First-principles data

r²SCAN gives MnNi2Al3 (P4/mmm) a formation energy of -0.6 eV per atom.
r²SCAN predicts that the random-alloy phase of Cr3.75Ta1.25Si3 (I4/mcm) has a formation energy of -0.2 eV per atom.
r2SCAN+rVV10 gives the random-alloy phase of PbxBa1−xS (x = 0.491) (Fm-3m) a formation energy of -1.6 eV per atom.
r²SCAN gives the random-alloy phase of CrxZr1−xN (x = 0.25) (Fm-3m) a formation energy of -1.6 eV per atom.
r²SCAN predicts that Fe2BeSi (I4/mmm) has a formation energy of -0.2 eV per atom.
r²SCAN predicts that Co2As (Amm2) has a formation energy of 0.0 eV per atom. Measurements on Co2As (phase not stated) find a formation enthalpy of -13.5 kcal/mol (298 K).
r²SCAN predicts that the random-alloy phase of Nb2Ga0.25Sn0.75C (P63/mmc) has a formation energy of -0.5 eV per atom.
r²SCAN gives ZrW4O12 (I4/mmm) a formation energy of -2.4 eV per atom.
r²SCAN predicts that Gd3GaO6 (Cmc21) has a formation energy of -3.3 eV per atom.
r2SCAN+rVV10 predicts that WMo3Se8 (P-6m2) has a formation energy of -0.7 eV per atom.
r²SCAN gives the random-alloy phase of TaFexRu1−xP (x = 0.75) (Pnma) a formation energy of -0.7 eV per atom.
r²SCAN predicts that the random-alloy phase of (ScxIn1−x)2Ge2O7 (x = 0.25) (C2/m) has a formation energy of -2.1 eV per atom.
r²SCAN predicts that MgTa2O6 (P42/mnm) has a formation energy of -3.1 eV per atom.
r2SCAN+U predicts that the random-alloy phase of NiMnxRh1−xF6 (x = 0.75) (R-3) has a formation energy of -2.3 eV per atom.
r2SCAN+U gives Sr3NiScO6 (C2/c) a formation energy of -2.9 eV per atom.
r²SCAN predicts that the random-alloy phase of CaxCe1−xRh2 (x = 0.75) (Fd-3m) has a formation energy of -0.5 eV per atom.
r²SCAN gives the random-alloy phase of (GaxAg1−x)2O3 (x = 0.9585) (C2/m) a formation energy of -2.0 eV per atom.
r²SCAN gives Ba2Sc2(B2O5)(BO3)2 (C2/c) a formation energy of -3.2 eV per atom.
r2SCAN+rVV10 predicts that AgCr2Te4 (Fd-3m) has a formation energy of -0.4 eV per atom.
r²SCAN predicts that the random-alloy phase of (AlxY1−x)2O3 (x = 0.9375) (R-3c) has a formation energy of -3.3 eV per atom.
r²SCAN predicts that the random-alloy phase of AlN1−xSbx (x = 0.033) (P63mc) has a formation energy of -1.5 eV per atom.
r2SCAN+rVV10 gives Zr2AsTe2 (R-3m) a formation energy of -1.2 eV per atom.
r2SCAN+rVV10 predicts that Tl4BiBr7 (C2/m) has a formation energy of -0.9 eV per atom.
r²SCAN gives the random-alloy phase of La(CuxPd1−x)2Si2 (x = 0.75) (I4/mmm) a formation energy of -0.7 eV per atom.